Calculated properties

Formula & Space group & Case & Theory & Remark & Vacuum work function [eV] \\
\hline
(0001) hexagonal CrRu$_{3}$ surface & P6$_{3}$/mmc & 8.4 Å thick film & DFT-PBEsol & - & 4.89 \\
Nb6PtGa & I4/mmm & (100) surface, 11.9 Å film & DFT-HSE06 & - & 4.65 \\
(10$\bar{1}$0) rhombohedral Sc$_{4}$Rh$_{2}$AuCu surface & R$\bar{3}$m & 5.3 Å thick film & SOGGA & - & 3.38 \\
Ag3GaAl2 & Pmmn & (010) surface, 4.4 Å film & DFT-PBEsol & doubtful & 4.40 \\
(110) tetragonal Sc$_{3}$Ni$_{2}$Ga surface & P4/mmm & 6.7 Å thick film & DFT-r2SCAN & - & 3.71 \\
(100) tetragonal Ba$_{3}$Sn$_{2}$ surface & P4$_{3}$2$_{1}$2 & 9.8 Å thick film & DFT-r2SCAN & - & 2.61 \\
tetragonal GeP & I4mm & (110) surface, 12.5 Å film & DFT-HSE06 & doubtful & 4.50 \\
(101) tetragonal HfZr$_{4}$C$_{4}$ surface & I4/m & 11.8 Å thick film & optPBE-vdW & - & 3.18 \\
Zr6C2N & P42/mnm & (101) surface, 9.5 Å film & DFT-r2SCAN & - & 3.16 \\
(010) monoclinic TiAu$_{9}$ surface & C2/m & 6.0 Å thick film & DFT-r2SCAN & - & 4.96 \\
(101) tetragonal CaZr$_{4}$Zn$_{5}$ surface & P4/mmm & 9.9 Å thick film & AM05 & - & 2.92 \\
LaNi2Ga & - & (10-10) film, about 11 Å thick (on the ordered crystal's own axes) & vdW-DF2 & - & 3.08 \\
Ta2WO6 & P42/mnm & (001) surface, 12.7 Å film & DFT-r2SCAN & - & 3.74 \\
(11$\bar{2}$0) hexagonal Ta$_{2}$MoN$_{3}$ surface & P$\bar{6}$m2 & 8.7 Å thick film & HISS & - & 4.71 \\
(001) monoclinic FeAsTe surface & P2$_{1}$/c & 11.2 Å thick film & DFT-PBEsol & - & 4.65 \\
Sc2Ti2Ge2N & I4/mmm & (100) surface, 10.0 Å film & DFT-r2SCAN & - & 3.68 \\